With optB86b-vdW, we obtain for a bilayer of α-In2Se3-type Al2Te3 (fourfold side down) in AbBcA CbBaC stacking (atomic planes listed from the bottom, A/B/C for anions and a/b/c for cations) (remark: not checked against measurements; rough, as the gap is nearly or fully closed; sensitive to the choice of valence shells) an energy relative to AbBcA BaAcB stacking of 0.30 meV per unit cell and an interlayer spacing between the facing atomic planes of 3.426 Å.

Calculations on a bilayer of α-In2Se3-type Al2Se3 (fourfold side down) in AbBcA AcCbA stacking (atomic planes listed from the bottom, A/B/C for anions and a/b/c for cations) with DFT (LDA) (remark: not checked against measurements; rough, as the gap is nearly or fully closed) yield an energy relative to AbBcA BaAcB stacking of 57.59 meV per unit cell, an interlayer spacing between the facing atomic planes of 3.850 Å and an electrostatic potential step (vacuum above minus below) of -3245.4 mV.